Q: What does r²SCAN+rVV10 give for tetragonal CrSnO2F in P4mm?
A: The CBM effective mass is 1.83 m_e.

Q: What does r²SCAN give for anti-Ruddlesden-Popper Ca4Sb2O in I4/mmm?
A: The formation energy is -1.86 eV per atom.

Q: What does r²SCAN give for orthorhombic Ba2ZnAs2 in Ibam?
A: The formation energy is -1.17 eV per atom.

Task: estimate the GGA-PBE result for rock-salt zirconium monoarsenide.
Answer: theoretical density 6.75 g/cm^3, energy relative to competing phases 68 meV per atom, cohesive energy E_c 5.68 eV per atom and DOS(E_F) 0.53 per eV per atom

Q: What does isotropic Eliashberg theory in PBEsol give for hexagonal CaBeGe in P-6m2?
A: The isotropic Eliashberg T_c is 0.4 K.

Q: What does r²SCAN give for monoclinic Li2Zr5Se8 in C2/m?
A: The theoretical density is 5.77 g/cm^3, the energy relative to competing phases is 64 meV per atom, the cohesive energy E_c is 4.97 eV per atom and the DOS(E_F) is 0.49 per eV per atom.

Q: What does r²SCAN+rVV10 give for orthorhombic SrBr2 (strontium bromide) in Pnma?
A: The net spin moment is 0.00 μ_B/atom.

Q: What does r²SCAN give for orthorhombic TbWC2 in Pnma?
A: The formation energy is -0.39 eV per atom.